First-principles data

Within r²SCAN, Ba$_5$Sn$_3$ (#140) is found to have a N(E$_F$) including spin-orbit coupling of 0.22 per eV per atom.
C8H9IO2 (Cmc21) was studied in r²SCAN+rVV10 shifted to the HSE06 gap, where its photon energy hν at the 1 per micron onset of direct absorption equals 4.70 eV, its calculated onset energy in excess of the band gap E$_g$ equals 0.18 eV, its photon energy hν at the 10 per micron onset of direct absorption equals 4.73 eV, its direct absorption coefficient at 589 nm equals 0.00 per μm and its limiting efficiency of a 0.5-micrometre-thick solar cell based on the direct absorption spectrum equals 0.0 %.
Sr$_2$Zn$_3$Al$_5$ (#72) was studied in r²SCAN, where its Zn 3d electron count per atom (filled states) equals 9.9, its occupied Zn 3d band center relative to the Fermi level equals -7.51 eV, its Al 3p electron count per atom (filled states) equals 2.8 and its occupied Al 3p band center relative to the Fermi level equals -2.64 eV.
Within r²SCAN+rVV10, La$_2$CuSb$_4$ (#115) is found to have a R at λ = 450 nm of 39 %, a R at λ = 550 nm of 40 %, a R at λ = 633 nm of 41 % and a R at λ = 650 nm of 42 %.
Within HSE, Ba$_2$LaMnSe$_5$ (#36) is found to have a calculated bandgap of 0.72 eV.
MnPaReO6 (P-31c) was studied in HSE, where its calculated bandgap equals 1.50 eV.
Within r²SCAN, Ca$_2$PtAu$_3$Ge$_4$ (#115) is found to have a plasma frequency of 5.12 eV, a root-mean-square Fermi velocity of 6.83 ×10⁵ m/s, a ρλ of 13.7 ×10⁻¹⁶ Ω m², a smallest principal plasma frequency of 4.13 eV, a ħω_p (max) of 5.55 eV and an electrical resistivity times electron mean free path (ρ·λ) for transport along the best axis of 11.5 ×10⁻¹⁶ Ω m².
Within HSE, AgC$_3$O$_5$N$_5$ (#14) is found to have a calculated bandgap of 2.68 eV.
Within r²SCAN+rVV10, Cs$_2$KGdBr$_6$ (#225) is found to have a volume magnetization μ$_{0M}$ of 0.20 T.
Within r²SCAN, CaCuF$_5$ (#14) is found to have an EFG V$_{zz}$ (Ca) of 1.98 ×10²¹ V/m², an asymmetry parameter of the electric field gradient at Ca of 0.56, a Ca quadrupolar coupling constant C$_Q$ (absolute value) of 1.96 MHz, a frequency of the uppermost Ca NQR line of 0.406 MHz, an EFG V$_{zz}$ (Cu) of 7.00 ×10²¹ V/m² and an asymmetry parameter of the electric field gradient at Cu of 0.08.
Within r²SCAN, LaCuSi$_3$ (#107) is found to have a Fermi-level density of states of 0.39 per eV per atom.
Within r²SCAN+rVV10, UI₃Br (Cmcm) is found to have a closest U–Br contact distance of 2.66 Å and a closest U–I contact distance of 2.90 Å.
Na$_2$AgNiF$_6$ (#14) was studied in HSE, where its calculated smallest direct gap equals 2.04 eV.
Within r²SCAN, Ba$_5$Sr$_4$Mg (#123) is found to have an average volume per atom of 58.2 Å³ per atom.
Within r²SCAN, Na$_5$YMo$_4$O$_{16}$ (#88) is found to have an elastic stiffness constant C$_{16}$ of -7.0 GPa.
Within r²SCAN, NiAgSn$_6$ (#148) is found to have an interband contribution to ε$_2$ at 0.5 eV of 130, an interband contribution to ε$_2$ at 0.75 eV of 93, an interband contribution to ε$_2$ at 1 eV of 86, an interband contribution to ε$_2$ at 1.25 eV of 69, an interband contribution to ε$_2$ at 1.5 eV of 52 and an interband contribution to ε$_2$ at 2 eV of 27.
Within r²SCAN, LaMn$_3$Ge$_2$ (#194) is found to have an elastic stiffness constant C$_{11}$ of 118 GPa, an elastic stiffness constant C$_{12}$ of 72.9 GPa, an elastic stiffness constant C$_{13}$ of 37.5 GPa, an elastic stiffness constant C$_{33}$ of 133 GPa and an elastic stiffness constant C$_{44}$ of 40.9 GPa.
Within r²SCAN, CaAgSi (P-6m2) is found to have an average volume per atom of 21.1 Å³ per atom.
LaCu$_4$Ga (#216) was studied in r²SCAN, where its ΔE(VB1–VB2) equals 0.95 eV.
Within r²SCAN+U+rVV10, Fr$_2$LiCrCl$_6$ (#164) is found to have a mean Fr Bader volume of 40.1 Å3, a mean Li Bader volume of 3.4 Å3, a mean Cr Bader volume of 9.1 Å3 and a mean Cl Bader volume of 29.8 Å3.
Within r²SCAN, La$_2$Ni$_3$RuSb$_4$ (#115) is found to have an EFG V$_{zz}$ (La) of -1.62 ×10²¹ V/m², an asymmetry parameter of the electric field gradient at La of 0.68, a La quadrupolar coupling constant C$_Q$ (absolute value) of 8.06 MHz, a frequency of the uppermost La NQR line of 1.64 MHz, an EFG V$_{zz}$ (Ru) of -6.55 ×10²¹ V/m² and an asymmetry parameter of the electric field gradient at Ru of 0.00.
Nb$_4$FeBi$_2$ (#140) was studied in r²SCAN, where its ρλ product along the least favorable axis equals 62.5 ×10⁻¹⁶ Ω m².
Within r²SCAN, Y3Rh2AuIn3 (P-62m) is found to have an elastic stiffness constant C$_{11}$ of 127 GPa, an elastic stiffness constant C$_{12}$ of 94.4 GPa, an elastic stiffness constant C$_{13}$ of 87.3 GPa, an elastic stiffness constant C$_{33}$ of 117 GPa and an elastic stiffness constant C$_{44}$ of 50.8 GPa.
Within r²SCAN, LiSrPdP$_2$ (#119) is found to have a CIE L* of 64, a color coordinate a* of -4, a yellowness (b*) of 1 and a chroma C* of 4.